a perfect crystal of fcc Cu, pulled normal to (117) at 0 K with the lateral lattice held and no shear, in its smallest cell, which allows no slip, tension positive; DFT (PBEsol); σn at ε = 18% 22.7 GPa; σn at ε = 21% 24.3 GPa; σn at ε = 24% 25.4 GPa; σn at ε = 27% 26.0 GPa; σn at ε = 30% 26.3 GPa; σn at ε = 33% 26.4 GPa